Relaxed structures from a DFT study of the reaction NH3(g) → NH2* + H* (dissociative adsorption) at the two atoms of the upper terrace's last dimer (bare Si and bare Si) on clean Si(001)-2×1 with rebonded SB steps

They can include metastable forms and reference structures, such as a clean host or a free molecule. Learned potentials proposed many of the starting structures, and made any amorphous part.

A slab (H67NSi204), relaxed in r2SCAN+rVV10 with the first 128 atoms held:
272
Lattice="15.3748 0 0 0 30.7495 0 0 0 25" pbc="T T F"
H 1.922 0.789 6
H 5.766 0.789 6
H 9.609 0.789 6
H 13.453 0.789 6
H 1.922 3.055 6
H 5.766 3.055 6
H 9.609 3.055 6
H 13.453 3.055 6
H 1.922 4.633 6
H 5.766 4.633 6
H 9.609 4.633 6
H 13.453 4.633 6
H 1.922 6.899 6
H 5.766 6.899 6
H 9.609 6.899 6
H 13.453 6.899 6
H 1.922 8.476 6
H 5.766 8.476 6
H 9.609 8.476 6
H 13.453 8.476 6
H 1.922 10.742 6
H 5.766 10.742 6
H 9.609 10.742 6
H 13.453 10.742 6
H 1.922 12.32 6
H 5.766 12.32 6
H 9.609 12.32 6
H 13.453 12.32 6
H 1.922 14.586 6
H 5.766 14.586 6
H 9.609 14.586 6
H 13.453 14.586 6
H 1.922 16.164 6
H 5.766 16.164 6
H 9.609 16.164 6
H 13.453 16.164 6
H 1.922 18.43 6
H 5.766 18.43 6
H 9.609 18.43 6
H 13.453 18.43 6
H 1.922 20.007 6
H 5.766 20.007 6
H 9.609 20.007 6
H 13.453 20.007 6
H 1.922 22.273 6
H 5.766 22.273 6
H 9.609 22.273 6
H 13.453 22.273 6
H 1.922 23.851 6
H 5.766 23.851 6
H 9.609 23.851 6
H 13.453 23.851 6
H 1.922 26.117 6
H 5.766 26.117 6
H 9.609 26.117 6
H 13.453 26.117 6
H 1.922 27.695 6
H 5.766 27.695 6
H 9.609 27.695 6
H 13.453 27.695 6
H 1.922 29.961 6
H 5.766 29.961 6
H 9.609 29.961 6
H 13.453 29.961 6
Si 1.922 1.922 6.968
Si 5.766 1.922 6.968
Si 9.609 1.922 6.968
Si 13.453 1.922 6.968
Si 1.922 5.766 6.968
Si 5.766 5.766 6.968
Si 9.609 5.766 6.968
Si 13.453 5.766 6.968
Si 1.922 9.609 6.968
Si 5.766 9.609 6.968
Si 9.609 9.609 6.968
Si 13.453 9.609 6.968
Si 1.922 13.453 6.968
Si 5.766 13.453 6.968
Si 9.609 13.453 6.968
Si 13.453 13.453 6.968
Si 1.922 17.297 6.968
Si 5.766 17.297 6.968
Si 9.609 17.297 6.968
Si 13.453 17.297 6.968
Si 1.922 21.14 6.968
Si 5.766 21.14 6.968
Si 9.609 21.14 6.968
Si 13.453 21.14 6.968
Si 1.922 24.984 6.968
Si 5.766 24.984 6.968
Si 9.609 24.984 6.968
Si 13.453 24.984 6.968
Si 1.922 28.828 6.968
Si 5.766 28.828 6.968
Si 9.609 28.828 6.968
Si 13.453 28.828 6.968
Si 0 1.922 8.327
Si 3.844 1.922 8.327
Si 7.687 1.922 8.327
Si 11.531 1.922 8.327
Si 0 5.766 8.327
Si 3.844 5.766 8.327
Si 7.687 5.766 8.327
Si 11.531 5.766 8.327
Si 0 9.609 8.327
Si 3.844 9.609 8.327
Si 7.687 9.609 8.327
Si 11.531 9.609 8.327
Si 0 13.453 8.327
Si 3.844 13.453 8.327
Si 7.687 13.453 8.327
Si 11.531 13.453 8.327
Si 0 17.297 8.327
Si 3.844 17.297 8.327
Si 7.687 17.297 8.327
Si 11.531 17.297 8.327
Si 0 21.14 8.327
Si 3.844 21.14 8.327
Si 7.687 21.14 8.327
Si 11.531 21.14 8.327
Si 0 24.984 8.327
Si 3.844 24.984 8.327
Si 7.687 24.984 8.327
Si 11.531 24.984 8.327
Si 0 28.828 8.327
Si 3.844 28.828 8.327
Si 7.687 28.828 8.327
Si 11.531 28.828 8.327
Si -0.001 3.834 9.616
Si 7.686 3.834 9.616
Si 3.841 3.854 9.614
Si 11.53 3.854 9.614
Si 0.013 11.527 9.63
Si 3.886 11.517 9.614
Si 7.693 11.53 9.61
Si 11.585 11.518 9.609
Si 0.013 26.908 9.618
Si 3.89 26.923 9.619
Si 7.699 26.907 9.618
Si 11.578 26.923 9.619
Si 3.855 15.374 9.675
Si 7.653 15.373 9.672
Si 11.541 15.375 9.673
Si 15.34 15.372 9.671
Si 3.874 19.218 9.717
Si 7.655 19.218 9.711
Si 11.559 19.217 9.716
Si 15.341 19.218 9.709
Si 3.853 23.06 9.675
Si 7.653 23.062 9.673
Si 11.539 23.06 9.674
Si 15.341 23.063 9.671
Si 3.841 7.712 9.785
Si 7.684 7.705 9.795
Si 11.528 7.71 9.782
Si 15.371 7.709 9.802
Si 3.84 30.736 9.792
Si 7.685 30.724 9.783
Si 11.528 30.736 9.792
Si 15.372 30.724 9.783
Si 9.648 11.479 10.846
Si 1.921 3.845 10.94
Si 5.763 3.845 10.938
Si 9.608 3.844 10.939
Si 13.451 3.845 10.939
Si 1.959 11.487 10.899
Si 1.954 26.945 10.886
Si 9.641 26.945 10.886
Si 5.79 11.559 10.95
Si 13.484 11.556 10.981
Si 9.594 15.349 10.963
Si 1.906 15.351 10.963
Si 1.914 19.217 11.009
Si 9.602 19.212 11.013
Si 1.906 23.078 10.965
Si 9.593 23.078 10.966
Si 5.802 26.865 10.971
Si 13.49 26.869 10.97
Si 5.75 15.4 11.082
Si 13.436 15.401 11.079
Si 5.748 23.024 11.082
Si 13.435 23.026 11.078
Si 1.925 7.744 11.236
Si 9.611 7.745 11.224
Si 5.758 7.764 11.232
Si 13.439 7.757 11.237
Si 5.768 19.214 11.188
Si 13.454 19.214 11.183
Si 1.911 30.701 11.228
Si 5.767 30.685 11.226
Si 9.598 30.7 11.227
Si 13.455 30.687 11.226
Si 1.925 13.386 12.215
Si 9.61 13.363 12.177
Si 1.924 25.049 12.203
Si 9.615 25.049 12.204
Si 5.747 13.433 12.349
Si 1.896 17.263 12.307
Si 9.585 17.258 12.316
Si 1.899 21.167 12.314
Si 9.589 21.165 12.314
Si 13.416 13.442 12.361
Si 5.732 24.983 12.36
Si 13.42 24.985 12.355
Si 1.812 2.01 12.456
Si 5.862 2.001 12.452
Si 9.503 2.008 12.455
Si 13.553 2.002 12.453
Si 2.028 5.681 12.457
Si 5.654 5.692 12.45
Si 9.717 5.684 12.453
Si 13.343 5.687 12.455
Si 5.664 9.845 12.538
Si 9.703 9.827 12.485
Si 1.998 28.644 12.538
Si 9.688 28.643 12.538
Si 2.023 9.796 12.565
Si 13.32 9.812 12.586
Si 5.775 17.247 12.561
Si 13.46 17.247 12.555
Si 5.773 21.177 12.563
Si 13.461 21.179 12.554
Si 5.66 28.625 12.554
Si 13.348 28.628 12.554
Si 3.84 2.901 13.194
Si 11.529 2.9 13.194
Si 7.684 4.791 13.176
Si 15.371 4.788 13.187
Si 7.681 27.732 13.346
Si 15.367 27.733 13.348
Si 15.366 10.689 13.361
Si 7.703 10.63 13.502
Si 3.816 12.914 13.615
Si 11.478 12.904 13.601
Si 0.029 13.146 13.575
Si 7.741 13.13 13.562
Si 0.034 25.277 13.57
Si 7.724 25.277 13.571
Si 3.798 25.503 13.615
Si 11.49 25.506 13.614
Si 0.102 17.094 13.831
Si 3.737 17.116 13.791
Si 7.793 17.083 13.845
Si 11.43 17.107 13.795
Si 0.101 21.331 13.834
Si 3.739 21.308 13.802
Si 7.794 21.326 13.839
Si 11.433 21.305 13.796
Si 7.681 2.567 13.888
Si 15.368 2.559 13.901
Si 3.844 5.132 13.905
Si 11.53 5.131 13.905
Si 3.839 10.429 14.03
Si 11.461 10.422 14.033
Si 3.812 27.994 13.986
Si 11.501 27.998 13.99
Si 2.875 14.926 14.393
Si 10.554 14.921 14.401
Si 2.865 23.49 14.404
Si 10.572 23.489 14.406
Si 2.893 19.211 14.535
Si 10.61 19.206 14.542
Si 0.672 19.212 14.81
Si 8.387 19.207 14.796
Si 0.65 15.012 15.02
Si 8.34 14.998 15.032
Si 0.643 23.413 15.02
Si 8.348 23.411 15.012
N 7.828 9.985 15.34
H 7.728 8.973 15.383
H 8.75 10.218 15.718
H 7.111 10.394 15.937

A slab (H67NSi204), relaxed in r2SCAN+rVV10 with the first 128 atoms held:
272
Lattice="15.3748 0 0 0 30.7495 0 0 0 25" pbc="T T F"
H 1.922 0.789 6
H 5.766 0.789 6
H 9.609 0.789 6
H 13.453 0.789 6
H 1.922 3.055 6
H 5.766 3.055 6
H 9.609 3.055 6
H 13.453 3.055 6
H 1.922 4.633 6
H 5.766 4.633 6
H 9.609 4.633 6
H 13.453 4.633 6
H 1.922 6.899 6
H 5.766 6.899 6
H 9.609 6.899 6
H 13.453 6.899 6
H 1.922 8.476 6
H 5.766 8.476 6
H 9.609 8.476 6
H 13.453 8.476 6
H 1.922 10.742 6
H 5.766 10.742 6
H 9.609 10.742 6
H 13.453 10.742 6
H 1.922 12.32 6
H 5.766 12.32 6
H 9.609 12.32 6
H 13.453 12.32 6
H 1.922 14.586 6
H 5.766 14.586 6
H 9.609 14.586 6
H 13.453 14.586 6
H 1.922 16.164 6
H 5.766 16.164 6
H 9.609 16.164 6
H 13.453 16.164 6
H 1.922 18.43 6
H 5.766 18.43 6
H 9.609 18.43 6
H 13.453 18.43 6
H 1.922 20.007 6
H 5.766 20.007 6
H 9.609 20.007 6
H 13.453 20.007 6
H 1.922 22.273 6
H 5.766 22.273 6
H 9.609 22.273 6
H 13.453 22.273 6
H 1.922 23.851 6
H 5.766 23.851 6
H 9.609 23.851 6
H 13.453 23.851 6
H 1.922 26.117 6
H 5.766 26.117 6
H 9.609 26.117 6
H 13.453 26.117 6
H 1.922 27.695 6
H 5.766 27.695 6
H 9.609 27.695 6
H 13.453 27.695 6
H 1.922 29.961 6
H 5.766 29.961 6
H 9.609 29.961 6
H 13.453 29.961 6
Si 1.922 1.922 6.968
Si 5.766 1.922 6.968
Si 9.609 1.922 6.968
Si 13.453 1.922 6.968
Si 1.922 5.766 6.968
Si 5.766 5.766 6.968
Si 9.609 5.766 6.968
Si 13.453 5.766 6.968
Si 1.922 9.609 6.968
Si 5.766 9.609 6.968
Si 9.609 9.609 6.968
Si 13.453 9.609 6.968
Si 1.922 13.453 6.968
Si 5.766 13.453 6.968
Si 9.609 13.453 6.968
Si 13.453 13.453 6.968
Si 1.922 17.297 6.968
Si 5.766 17.297 6.968
Si 9.609 17.297 6.968
Si 13.453 17.297 6.968
Si 1.922 21.14 6.968
Si 5.766 21.14 6.968
Si 9.609 21.14 6.968
Si 13.453 21.14 6.968
Si 1.922 24.984 6.968
Si 5.766 24.984 6.968
Si 9.609 24.984 6.968
Si 13.453 24.984 6.968
Si 1.922 28.828 6.968
Si 5.766 28.828 6.968
Si 9.609 28.828 6.968
Si 13.453 28.828 6.968
Si 0 1.922 8.327
Si 3.844 1.922 8.327
Si 7.687 1.922 8.327
Si 11.531 1.922 8.327
Si 0 5.766 8.327
Si 3.844 5.766 8.327
Si 7.687 5.766 8.327
Si 11.531 5.766 8.327
Si 0 9.609 8.327
Si 3.844 9.609 8.327
Si 7.687 9.609 8.327
Si 11.531 9.609 8.327
Si 0 13.453 8.327
Si 3.844 13.453 8.327
Si 7.687 13.453 8.327
Si 11.531 13.453 8.327
Si 0 17.297 8.327
Si 3.844 17.297 8.327
Si 7.687 17.297 8.327
Si 11.531 17.297 8.327
Si 0 21.14 8.327
Si 3.844 21.14 8.327
Si 7.687 21.14 8.327
Si 11.531 21.14 8.327
Si 0 24.984 8.327
Si 3.844 24.984 8.327
Si 7.687 24.984 8.327
Si 11.531 24.984 8.327
Si 0 28.828 8.327
Si 3.844 28.828 8.327
Si 7.687 28.828 8.327
Si 11.531 28.828 8.327
Si -0.001 3.834 9.615
Si 7.686 3.834 9.616
Si 3.842 3.854 9.615
Si 11.529 3.854 9.614
Si 0.009 11.53 9.62
Si 3.891 11.515 9.619
Si 7.699 11.53 9.619
Si 11.574 11.515 9.621
Si 0.009 26.907 9.619
Si 3.891 26.921 9.62
Si 7.699 26.907 9.618
Si 11.574 26.922 9.623
Si 3.849 15.377 9.672
Si 7.648 15.375 9.668
Si 11.541 15.378 9.674
Si 15.334 15.377 9.673
Si 3.873 19.218 9.712
Si 7.659 19.219 9.706
Si 11.581 19.218 9.709
Si 15.348 19.219 9.708
Si 3.848 23.06 9.673
Si 7.648 23.062 9.668
Si 11.54 23.058 9.675
Si 15.333 23.06 9.673
Si 3.841 7.71 9.783
Si 7.686 7.707 9.797
Si 11.527 7.711 9.783
Si 15.371 7.706 9.797
Si 3.841 30.735 9.794
Si 7.686 30.722 9.785
Si 11.527 30.734 9.794
Si 15.371 30.723 9.785
Si 1.92 3.843 10.939
Si 5.763 3.844 10.939
Si 9.608 3.844 10.939
Si 13.451 3.844 10.939
Si 1.954 11.493 10.885
Si 9.637 11.511 10.892
Si 1.953 26.944 10.885
Si 9.636 26.925 10.893
Si 5.804 11.576 10.974
Si 13.486 11.579 10.975
Si 1.902 15.36 10.962
Si 9.588 15.376 10.957
Si 1.92 19.219 11.011
Si 9.619 19.219 10.986
Si 1.902 23.078 10.962
Si 9.588 23.061 10.957
Si 5.804 26.86 10.973
Si 13.486 26.858 10.976
Si 5.745 15.414 11.075
Si 13.431 15.429 11.088
Si 5.744 23.023 11.076
Si 13.431 23.008 11.088
Si 1.922 7.737 11.229
Si 9.611 7.748 11.233
Si 5.758 7.755 11.23
Si 13.442 7.756 11.23
Si 5.768 19.219 11.172
Si 13.472 19.219 11.185
Si 1.911 30.699 11.228
Si 5.769 30.681 11.229
Si 9.599 30.689 11.232
Si 13.453 30.68 11.229
Si 1.928 13.39 12.201
Si 9.623 13.41 12.205
Si 1.926 25.047 12.202
Si 9.622 25.027 12.206
Si 1.899 17.268 12.314
Si 9.617 17.274 12.291
Si 1.899 21.169 12.314
Si 9.617 21.163 12.291
Si 5.738 13.462 12.362
Si 13.423 13.468 12.354
Si 5.738 24.975 12.362
Si 13.423 24.97 12.355
Si 1.812 2.008 12.456
Si 5.864 2 12.453
Si 9.502 2.004 12.455
Si 13.553 2 12.452
Si 2.027 5.678 12.457
Si 5.655 5.687 12.455
Si 9.714 5.683 12.457
Si 13.344 5.687 12.454
Si 2.006 9.797 12.538
Si 5.778 17.263 12.548
Si 5.778 21.174 12.548
Si 1.999 28.641 12.538
Si 5.662 9.82 12.558
Si 9.697 9.813 12.553
Si 13.338 9.823 12.561
Si 13.439 17.272 12.577
Si 13.44 21.165 12.577
Si 5.668 28.616 12.558
Si 9.69 28.625 12.554
Si 13.345 28.616 12.563
Si 3.84 2.901 13.191
Si 11.529 2.9 13.19
Si 7.683 4.792 13.187
Si 15.371 4.786 13.186
Si 15.368 10.705 13.343
Si 15.368 27.727 13.348
Si 7.685 10.721 13.356
Si 7.685 27.711 13.361
Si 3.803 12.935 13.613
Si 11.485 13.025 13.623
Si 0.038 13.163 13.567
Si 7.735 13.195 13.573
Si 7.734 25.24 13.576
Si 0.037 25.272 13.57
Si 11.485 25.414 13.622
Si 3.803 25.504 13.612
Si 0.098 17.098 13.834
Si 3.747 17.128 13.792
Si 7.814 17.121 13.788
Si 11.403 17.301 13.831
Si 11.404 21.138 13.831
Si 0.098 21.338 13.835
Si 3.747 21.31 13.792
Si 7.814 21.315 13.789
Si 7.682 2.563 13.893
Si 15.368 2.557 13.9
Si 3.843 5.13 13.905
Si 11.53 5.129 13.903
Si 3.814 10.449 13.989
Si 11.503 10.493 14.001
Si 11.503 27.947 13.996
Si 3.814 27.993 13.986
Si 2.874 14.946 14.404
Si 10.619 15.086 14.425
Si 10.619 23.353 14.426
Si 2.874 23.492 14.404
Si 2.933 19.219 14.572
Si 0.708 19.218 14.776
Si 8.541 19.218 14.784
Si 0.652 15.022 15.024
Si 8.385 15.075 15.007
Si 0.652 23.413 15.026
Si 8.385 23.36 15.008
Si 10.881 19.219 15.25
H 6.762 19.223 16.587
N 7.78 19.216 16.591
H 8.095 18.388 17.096
H 8.106 20.035 17.103
